Computed values

Calculations on defective BaZrO3 in the perovskite structure with 2 H_int and 1 barium vacancy per 8-formula-unit cell (lowest-energy configuration found, zero stress, Pmm2, pseudocubic axes a ≤ b ≤ c, single domain at 0 K, clamped strain) with LDA (remark: the same calculation in r2SCAN+rVV10 missed its lab check; a very soft mode makes the permittivity uncertain along one axis) yield an avg. static dielectric constant κ of 38.3, a static dielectric constant ε0 in the a direction of 42.4, a b-axis static dielectric constant of 33.6 and a static dielectric tensor component εcc of 38.9.

Calculations on halite-structure MgO with 1 Al plus 1 Li on the Mg sublattice, 16 formula units per cell (most stable ordering found, relaxed to zero stress, space group I4/mmm, pc axes ordered a ≤ b ≤ c, single domain at 0 K, clamped lattice) with LDA (remark: the same calculation in r2SCAN+rVV10 missed its lab check; r2SCAN+rVV10 misses the rise in permittivity seen in real (Be,Mg)O films) yield an avg. static dielectric constant κ of 10.1, a static dielectric constant ε0 in the a direction of 10.1, a b-axis static dielectric constant of 10.1 and a static dielectric tensor component εcc of 10.1.

With PBEsol, we obtain for ZrO2 in the tetragonal P42/nmc structure with Sc replacing 12.5% of the cations, charge-balanced by vacancies on 3.12% of the O sites (in-plane cell vectors of the polar phase's (111) plane scaled by +2% biaxial strain, own orientation of lowest energy, one special quasi-random Zr28Sc4O62 cell) (remark: the same calculation in r2SCAN+rVV10 missed its lab check; the tetragonal cell is distorted, and is tetragonal only on average) a direction-averaged clamped-strain static permittivity of 46.1, a strain-clamped static relative permittivity normal to the film, c axis at about 55° to the normal of 26.6, a lowest principal clamped static permittivity ε^S of 22.9, a median principal value of the static relative permittivity tensor, constant strain of 32.3 and a largest principal static relative permittivity ε^S of 83.2.

With LDA, we obtain for perovskite-type SrHfO3 in which carbon replaces 1 of the hafnium atoms in 8 formula units (stress-free, space group P1, pseudocubic axes a ≤ b ≤ c, single domain at 0 K and fixed strain) (remark: the same calculation in r2SCAN+rVV10 missed its lab check) an avg. static dielectric constant κ of 23.4, a static dielectric constant ε0 in the a direction of 23.4, a b-axis static dielectric constant of 22.2 and a static dielectric tensor component εcc of 24.4.

Calculations on m-ZrO2 (space group P21/c) with substitutional V at 3.12% of cation sites and N at 1.56% of anion sites (relaxed lattice parameters and positions (zero stress), one Zr31VO63N SQS, no configurational averaging) with LDA yield a direction-averaged clamped-strain static permittivity of 20.1, a lowest principal clamped static permittivity ε^S of 16.6, a median principal value of the static relative permittivity tensor, constant strain of 21.5 and a largest principal static relative permittivity ε^S of 22.3.

Calculations on ZrO2 in the tetragonal P42/nmc structure with Tb replacing 18.8% of the cations, charge-balanced by vacancies on 4.69% of the O sites (relaxed lattice parameters and positions (zero stress), one Zr26Tb6O61 SQS, no configurational averaging) with LDA (remark: the same calculation in r2SCAN+rVV10 missed its lab check; the tetragonal cell is distorted, and is tetragonal only on average; nearer to cubic than to tetragonal) yield a direction-averaged clamped-strain static permittivity of 31.3, a lowest principal clamped static permittivity ε^S of 29.0, a median principal value of the static relative permittivity tensor, constant strain of 30.8 and a largest principal static relative permittivity ε^S of 34.0.

Calculations on a rutile cell of 16 TiO2 formula units in which 1 Be and 2 Sb occupy Ti sites (lowest-energy configuration found, relaxed to zero stress, space group P1, ideal rutile axes with a ≤ b, single domain at 0 K and constant strain) with LDA (remark: the same calculation in r2SCAN+rVV10 missed its lab check; the rutile cell is partly reconstructed; the rutile cell can't hold a distortion that may lower it; the cell is polar, so this may be a frozen ferroelectric's response; undoped rutile TiO2 comes out much too soft) yield an avg. static dielectric constant κ of 99.6, a static dielectric constant ε0 in the a direction of 81.6, a b-axis static dielectric constant of 82.9 and a static dielectric tensor component εcc of 134.

Calculations on CaTiO3 perovskite with 2 Nd on Ca sites and 1 calcium vacancy per 8 f.u. (lowest-energy configuration found, zero stress, Pmm2, pseudocubic axes a ≤ b ≤ c, single domain at 0 K, clamped strain) with PBEsol (remark: the same calculation in r2SCAN+rVV10 missed its lab check; the perovskite cell's tilts and polarity may come from its cation order; a very soft mode makes the permittivity uncertain along one axis; the cell is polar, so this may be a frozen ferroelectric's response; r2SCAN+rVV10 overestimates undoped CaTiO3's permittivity) yield an avg. static dielectric constant κ of 119, a static dielectric constant ε0 in the a direction of 207, a b-axis static dielectric constant of 107 and a static dielectric tensor component εcc of 44.1.

With r2SCAN+rVV10, we obtain for ZrO2 in the tetragonal P42/nmc structure with Tb replacing 12.5% of the cations, charge-balanced by vacancies on 3.12% of the O sites (relaxed lattice parameters and positions (zero stress), one Zr28Tb4O62 SQS, no configurational averaging) (remark: this method missed its lab check) a direction-averaged clamped-strain static permittivity of 35.8, a lowest principal clamped static permittivity ε^S of 28.4, a median principal value of the static relative permittivity tensor, constant strain of 35.6 and a largest principal static relative permittivity ε^S of 43.3.

With r2SCAN+rVV10, we obtain for Hf0.5Zr0.5O2 in the tetragonal P42/nmc structure with Sr replacing 6.25% of the cations, charge-balanced by vacancies on 3.12% of the O sites (in-plane cell vectors of the polar phase's (001) plane scaled by +2% biaxial strain, own orientation of lowest energy, one special quasi-random Hf15Zr15Sr2O62 cell) (remark: this method missed its lab check; the tetragonal cell is distorted, and is tetragonal only on average) a direction-averaged clamped-strain static permittivity of 30.9, an out-of-plane static permittivity at fixed strain, fourfold axis in plane of 35.6, a lowest principal clamped static permittivity ε^S of 23.6, a median principal value of the static relative permittivity tensor, constant strain of 31.0 and a largest principal static relative permittivity ε^S of 38.1.

Calculations on Hf0.5Zr0.5O2 in the tetragonal P42/nmc structure with Tb replacing 6.25% of the cations, charge-balanced by vacancies on 1.56% of the O sites (relaxed lattice parameters and positions (zero stress), one Hf15Zr15Tb2O63 SQS, no configurational averaging) with r2SCAN (remark: the same calculation in r2SCAN+rVV10 missed its lab check; functionals disagree widely) yield a direction-averaged clamped-strain static permittivity of 62.1, a lowest principal clamped static permittivity ε^S of 20.8, a median principal value of the static relative permittivity tensor, constant strain of 70.5 and a largest principal static relative permittivity ε^S of 95.0.

With PBEsol, we obtain for a (100) TiO2/HfO2 SL (anatase) (2 and 1 cation planes in turn, stress-free, space group Imma, the ideal anatase cell's axes, single domain at 0 K and fixed strain) (remark: the same calculation in r2SCAN+rVV10 missed its lab check; functionals give different space groups) an avg. static dielectric constant κ of 63.9, an out-of-plane εs of 52.3, a static dielectric constant ε0 in the a direction of 52.3, a b-axis static dielectric constant of 114 and a static dielectric tensor component εcc of 25.7.

With HSE06, we obtain for Al/Mo co-doped tetragonal HfO2 (P42/nmc) with 12.5% Al and 6.25% Mo on the cation sites (relaxed lattice parameters and positions (zero stress), one Hf26Al4Mo2O64 SQS, no configurational averaging) (remark: the same calculation in r2SCAN+rVV10 missed its lab check; the tetragonal cell is distorted, and is tetragonal only on average) a direction-averaged clamped-strain static permittivity of 27.4, a lowest principal clamped static permittivity ε^S of 17.7, a median principal value of the static relative permittivity tensor, constant strain of 28.9 and a largest principal static relative permittivity ε^S of 35.5.

With LDA, we obtain for Pca2₁ Hf0.25Zr0.75O2 with 6.25% La on cation sites, compensated by vacancies on 1.56% of O sites (relaxed lattice parameters and positions (zero stress), one Zr23Hf7La2O63 SQS, no configurational averaging) a direction-averaged clamped-strain static permittivity of 24.7, a clamped static relative permittivity along a (long axis) of 21.6, a constant-strain static dielectric constant, b-axis component of 26.0 and an ε33^S (static, polar axis c) of 26.4.

With PBEsol, we obtain for a SrTiO3-based perovskite alloy with 1 Bi on the Sr sublattice and 1 Sc on the Ti sublattice per 8 formula units (one quasi-random cell, stress-free, space group R3, pseudocubic axes a ≤ b ≤ c, single domain at 0 K and fixed strain) (remark: the same calculation in r2SCAN+rVV10 missed its lab check; the cell is polar, so this may be a frozen ferroelectric's response; omits the quantum motion that keeps real SrTiO3 non-polar) an avg. static dielectric constant κ of 65.4, a static dielectric constant ε0 in the a direction of 65.4, a b-axis static dielectric constant of 65.4 and a static dielectric tensor component εcc of 65.4.

Calculations on (Dy, H) co-doped anatase TiO2 (1 Dy_Ti + 1 H_i in 16 f.u.) (most stable ordering found, relaxed to zero stress, space group Pm, a ≤ b in the parent anatase cell, single domain at 0 K, clamped lattice) with PBEsol (remark: the same calculation in r2SCAN+rVV10 missed its lab check; functionals disagree on whether it's polar) yield an avg. static dielectric constant κ of 48.6, a static dielectric constant ε0 in the a direction of 61.0, a b-axis static dielectric constant of 56.0 and a static dielectric tensor component εcc of 28.8.

Calculations on tetragonal (P42/nmc) Hf0.5Zr0.5O2 with Al on 3.12% of the cation sites and P on 3.12% of the cation sites (stress-free, one quasi-random Hf15Zr15AlPO64 cell) with r2SCAN+rVV10 (remark: this method missed its lab check; the tetragonal cell is distorted, and is tetragonal only on average; the cell is held, and may deform if free) yield a direction-averaged clamped-strain static permittivity of 42.3, a lowest principal clamped static permittivity ε^S of 21.1, a median principal value of the static relative permittivity tensor, constant strain of 48.2 and a largest principal static relative permittivity ε^S of 57.5.

Calculations on polar orthorhombic HfO2 (space group Pca2_1) with 6.25% of the cations replaced by Sc and 6.25% by P (relaxed lattice parameters and positions (zero stress), one Hf28Sc2P2O64 SQS, no configurational averaging) with HSE06 yield a direction-averaged clamped-strain static permittivity of 24.3, a clamped static relative permittivity along a (long axis) of 19.4, a constant-strain static dielectric constant, b-axis component of 25.0 and an ε33^S (static, polar axis c) of 28.4.

With LDA, we obtain for ferroelectric orthorhombic HfO2 (space group Pca21) with 6.25% of the anion sites occupied by S (Hf32O60S4 cell at its equilibrium lattice parameters) a direction-averaged clamped-strain static permittivity of 24.4, a clamped static relative permittivity along a (long axis) of 20.8, a constant-strain static dielectric constant, b-axis component of 24.5 and an ε33^S (static, polar axis c) of 27.8.

With r2SCAN, we obtain for Sn-doped tetragonal Hf0.5Zr0.5O2 (P42/nmc) with 6.25% of the cation sites substituted (in-plane cell vectors of the polar phase's (111) plane scaled by +2% biaxial strain, own orientation of lowest energy, one special quasi-random Hf15Zr15Sn2O64 cell) (remark: the same calculation in r2SCAN+rVV10 missed its lab check; the tetragonal cell is distorted, and is tetragonal only on average) a direction-averaged clamped-strain static permittivity of 46.4, a strain-clamped static relative permittivity normal to the film, c axis at about 55° to the normal of 28.8, a lowest principal clamped static permittivity ε^S of 17.5, a median principal value of the static relative permittivity tensor, constant strain of 33.8 and a largest principal static relative permittivity ε^S of 87.9.

With LDA, we obtain for HfO2 in the tetragonal P42/nmc structure with Na replacing 6.25% of the cations, charge-balanced by vacancies on 4.69% of the O sites (relaxed lattice parameters and positions (zero stress), one Hf30Na2O61 SQS, no configurational averaging) (remark: the same calculation in r2SCAN+rVV10 missed its lab check; the tetragonal cell is distorted, and is tetragonal only on average) a direction-averaged clamped-strain static permittivity of 26.0, a lowest principal clamped static permittivity ε^S of 22.8, a median principal value of the static relative permittivity tensor, constant strain of 23.2 and a largest principal static relative permittivity ε^S of 32.1.

With r2SCAN+rVV10, we obtain for polar orthorhombic (Pca21) Hf0.5Zr0.5O2 with Sr on 6.25% of the cation sites and W on 6.25% of the cation sites (stress-free, one quasi-random Hf14Zr14Sr2W2O64 cell) a direction-averaged clamped-strain static permittivity of 25.7, a clamped static relative permittivity along a (long axis) of 21.7, a constant-strain static dielectric constant, b-axis component of 28.2 and an ε33^S (static, polar axis c) of 27.1.

Calculations on Zn/Mo co-doped tetragonal ZrO2 (P42/nmc) with 6.25% Zn and 6.25% Mo on the cation sites (relaxed lattice parameters and positions (zero stress), one Zr28Zn2Mo2O64 SQS, no configurational averaging) with r2SCAN (remark: the same calculation in r2SCAN+rVV10 missed its lab check; the tetragonal cell is distorted, and is tetragonal only on average; the cell is held, and may deform if free) yield a direction-averaged clamped-strain static permittivity of 39.5, a lowest principal clamped static permittivity ε^S of 21.0, a median principal value of the static relative permittivity tensor, constant strain of 45.0 and a largest principal static relative permittivity ε^S of 52.4.

Calculations on Ca/W co-doped tetragonal HfO2 (P42/nmc) with 6.25% Ca and 6.25% W on the cation sites (relaxed lattice parameters and positions (zero stress), one Hf28Ca2W2O64 SQS, no configurational averaging) with r2SCAN+rVV10 (remark: this method missed its lab check; the tetragonal cell is distorted, and is tetragonal only on average; linear only in small fields; functionals disagree widely) yield a direction-averaged clamped-strain static permittivity of 46.0, a lowest principal clamped static permittivity ε^S of 20.9, a median principal value of the static relative permittivity tensor, constant strain of 46.7 and a largest principal static relative permittivity ε^S of 70.6.